Task: estimate the PBE+D3 result for GaTiTaO6 (P42nm).
Answer: density 6.72 g/cm³

Task: estimate the r2SCAN+rVV10 result for RbIr₂P₂ (I4/mmm).
Answer: density 8.49 g/cm³, cohesive energy 5.34 eV/atom and states at Fermi level 0.22 per eV per atom

Task: estimate the r²SCAN result for EuTiN₂ (Pmmn).
Answer: density 6.85 g/cm³, energy above competing phases -138 meV/atom, cohesive energy 5.77 eV/atom and states at Fermi level 0.26 per eV per atom

Q: What does r²SCAN give for PbHfO₃ (lead hafnium oxide) (R3c)?
A: The density is 10.11 g/cm³, the energy above competing phases is 18 meV/atom and the cohesive energy is 6.30 eV/atom.

Q: What does r²SCAN give for Eu2Ir2GaC (Immm)?
A: The density is 10.32 g/cm³, the energy above competing phases is -69 meV/atom, the cohesive energy is 5.48 eV/atom and the states at Fermi level is 0.88 per eV per atom.

Q: What does r²SCAN give for PaCu₄Al₈ (I4/mmm)?
A: The density is 5.93 g/cm³, the energy above competing phases is -6 meV/atom, the cohesive energy is 4.17 eV/atom and the states at Fermi level is 0.47 per eV per atom.

Task: estimate the r²SCAN result for Pd2In3Sn (C2/m).
Answer: density 8.80 g/cm³, energy above competing phases 18 meV/atom, cohesive energy 3.54 eV/atom and states at Fermi level 0.33 per eV per atom

Task: estimate the r2SCAN+rVV10 result for cubic perovskite cesium cadmium tribromide (Pm3̄m).
Answer: density 4.86 g/cm³, energy above competing phases 18 meV/atom and cohesive energy 2.79 eV/atom
In experiments on CsCdBr3 (hexagonal, P63/mmc), the density is 4.77 g/cm³.

Q: What does r²SCAN give for Cu₃Ga (Pmmn)?
A: The density is 8.93 g/cm³, the energy above competing phases is -7 meV/atom, the cohesive energy is 3.74 eV/atom and the states at Fermi level is 0.29 per eV per atom.

Task: estimate the r²SCAN result for TiIrPt2 (P4/nmm).
Answer: density 17.58 g/cm³, energy above competing phases 132 meV/atom, cohesive energy 6.54 eV/atom and states at Fermi level 0.97 per eV per atom

Task: estimate the r²SCAN result for Pt3Ga2Al2 (R-3m).
Answer: density 11.79 g/cm³, cohesive energy 5.08 eV/atom and states at Fermi level 0.362 per eV per atom

Q: What does r²SCAN give for BaRuGe3 (I4mm)?
A: The density is 7.08 g/cm³, the energy above competing phases is 120 meV/atom, the cohesive energy is 4.39 eV/atom and the states at Fermi level is 0.53 per eV per atom.

Q: What does r²SCAN give for NbFeP (Pnma)?
A: The density is 7.91 g/cm³, the energy above competing phases is -49 meV/atom, the cohesive energy is 5.61 eV/atom and the states at Fermi level is 0.26 per eV per atom.

Task: estimate the r²SCAN result for Ba₂MgB₆O₁₂ (R3̄).
Answer: density 3.84 g/cm³, energy above competing phases -4 meV/atom and cohesive energy 6.53 eV/atom

Q: What does rev-vdW-DF2 give for PdSnF₈ (C2/m)?
A: The density is 4.72 g/cm³ and the energy above competing phases is 49 meV/atom.

Q: What does r2SCAN+rVV10 give for SbAsSe3 (P21/c)?
A: The density is 5.21 g/cm³, the energy above competing phases is 17 meV/atom and the cohesive energy is 2.99 eV/atom.

Task: estimate the r2SCAN+rVV10 result for YBiCl₆ (Amm2).
Answer: density 4.36 g/cm³, energy above competing phases -3 meV/atom and cohesive energy 3.81 eV/atom

Task: estimate the r²SCAN result for TbNiGe₃ (Cmmm).
Answer: density 8.08 g/cm³, energy above competing phases -11 meV/atom and states at Fermi level 0.25 per eV per atom

Q: What does r2SCAN+rVV10 give for KZnSb (P6̄m2)?
A: The density is 4.07 g/cm³, the energy above competing phases is 13 meV/atom and the cohesive energy is 2.29 eV/atom.

Task: estimate the r²SCAN result for K₂Zn₃S₄ (Ibam).
Answer: density 3.26 g/cm³, energy above competing phases -4 meV/atom and cohesive energy 3.14 eV/atom

Q: What does r²SCAN give for Rb₂CaHf₈N₁₂ (C2/m)?
A: The density is 8.88 g/cm³ and the cohesive energy is 6.58 eV/atom.

Q: What does r2SCAN+U give for cubic perovskite strontium chromite?
A: The density is 5.60 g/cm³, the energy above competing phases is 46 meV/atom and the states at Fermi level is 0.57 per eV per atom.

Task: estimate the r²SCAN result for InGaS₃ (Cc).
Answer: density 3.92 g/cm³, energy above competing phases -6 meV/atom and cohesive energy 3.62 eV/atom

Task: estimate the r²SCAN result for HoNi₂P₂ (I4/mmm).
Answer: density 8.32 g/cm³, energy above competing phases -7 meV/atom and states at Fermi level 0.29 per eV per atom